Computed values

1. PbBe3Al2O7 in P6_3mc: r2SCAN calculated density 5.66 g/cc, formation energy with respect to competing phases 47 meV per atom, energy of cohesion 5.98 eV/atom
2. CsPd3 in R-3: r2SCAN calculated density 6.67 g/cc, formation energy with respect to competing phases 275 meV per atom, energy of cohesion 3.01 eV/atom, Fermi-level density of states 0.52 per eV per atom
3. WRh in Pnma: r2SCAN calculated density 16.23 g/cc, formation energy with respect to competing phases 142 meV per atom, energy of cohesion 6.76 eV/atom, Fermi-level density of states 0.70 per eV per atom
4. MgSnS2 in R-3m: r2SCAN+rVV10 calculated density 4.08 g/cc, formation energy with respect to competing phases 124 meV per atom, energy of cohesion 3.85 eV/atom
5. AlB2-type VB2 in P6/mmm: r2SCAN calculated density 5.18 g/cc, energy of cohesion 6.46 eV/atom, Fermi-level density of states 0.394 per eV per atom; vs expt.: density = 5.1 g/cm³ (hexagonal, theoretical density), cohesive energy = 438.2 kcal/mol (derived from the formation enthalpy)
6. chromium germanium carbide in R-3m: r2SCAN calculated density 6.48 g/cc, formation energy with respect to competing phases 27 meV per atom, energy of cohesion 4.63 eV/atom, Fermi-level density of states 0.57 per eV per atom; vs expt.: Cr2GeC (211 MAX phase, P63/mmc): density = 6.9 g/cm³
7. Rh2Mo3O12 in R-3: r2SCAN+U calculated density 3.99 g/cc
8. SrPb4Bi5Cu5O10Se5 in P4/n: r2SCAN calculated density 8.44 g/cc, formation energy with respect to competing phases 57 meV per atom, energy of cohesion 3.82 eV/atom
9. BiIn3Se6 in C2/m: r2SCAN+rVV10 calculated density 6.22 g/cc, energy of cohesion 3.27 eV/atom
10. Zr3O2 in R-3c: r2SCAN calculated density 7.06 g/cc, formation energy with respect to competing phases 64 meV per atom, energy of cohesion 6.84 eV/atom, Fermi-level density of states 0.16 per eV per atom
11. V2(BF4)F6 in P1: r2SCAN+U+rVV10 calculated density 2.90 g/cc, formation energy with respect to competing phases 65 meV per atom
12. CeZrAs2 in R-3m: r2SCAN calculated density 6.70 g/cc, formation energy with respect to competing phases 22 meV per atom, energy of cohesion 5.37 eV/atom, Fermi-level density of states 0.70 per eV per atom
13. PbSc4Hf2O12 in P-1: r2SCAN calculated density 6.90 g/cc, formation energy with respect to competing phases 24 meV per atom
14. Ca2(CN2)F2 in P-3m1: r2SCAN+rVV10 calculated density 2.69 g/cc, formation energy with respect to competing phases 11 meV per atom, energy of cohesion 5.79 eV/atom
15. La2O(O2)2 in C2/c: r2SCAN calculated density 5.95 g/cc, energy of cohesion 5.74 eV/atom
16. Ba2AgScO4 in P4/mmm: r2SCAN calculated density 5.71 g/cc, formation energy with respect to competing phases -12 meV per atom, energy of cohesion 5.49 eV/atom
17. Ag3TaF8 in P1: r2SCAN+rVV10 calculated density 7.01 g/cc, formation energy with respect to competing phases -28 meV per atom, energy of cohesion 4.45 eV/atom
18. Ba7SiO4(BO3)3Br in P6_3mc: r2SCAN+rVV10 calculated density 5.39 g/cc, formation energy with respect to competing phases -3 meV per atom, energy of cohesion 6.25 eV/atom
19. CoAs in Pnma: r2SCAN calculated density 8.42 g/cc, formation energy with respect to competing phases 17 meV per atom, energy of cohesion 3.99 eV/atom, Fermi-level density of states 0.35 per eV per atom; vs expt.: density = 8.22 g/cm³ (300 K)
20. Ba4Se3 in R-3m: r2SCAN+rVV10 calculated density 4.50 g/cc, formation energy with respect to competing phases 38 meV per atom, energy of cohesion 4.44 eV/atom, Fermi-level density of states 0.40 per eV per atom
21. Rb2HfSi3O9 in P63/m: r2SCAN calculated density 4.36 g/cc, formation energy with respect to competing phases -34 meV per atom, energy of cohesion 6.25 eV/atom
22. α-germanium monosulfide: rev-vdW-DF2 calculated density 4.16 g/cc, formation energy with respect to competing phases 30 meV per atom; vs expt.: density = 4.24 g/cm³ (orthorhombic, single crystal, calculated from X-ray cell)
23. Hf10Ge6N in P-31m, ISPIN = 1: r2SCAN calculated density 12.37 g/cc, energy of cohesion 6.32 eV/atom, Fermi-level density of states 0.402 per eV per atom
24. Li3Zr6N2 in P-3m1, ISPIN = 1: r2SCAN calculated density 4.64 g/cc, energy of cohesion 4.92 eV/atom, Fermi-level density of states 0.747 per eV per atom